Computed values

1. LuScNi2Sb2 (space group R3m): SevenNet-l3i5+D3(BJ) (machine-learned potential) formation energy -0.95 eV per atom
2. Ca4Al6O13 (space group I-43m): DFT (PBEsol) formation energy -3.07 eV per atom
3. CsRb6Na5O12 (space group Pmm2): r2SCAN meta-GGA formation energy -1.11 eV per atom
4. SnPtSSe3 (space group C2/m): DFT-LDA (remark: doubtful: it includes the strain energy of another functional's geometry) formation energy -0.40 eV per atom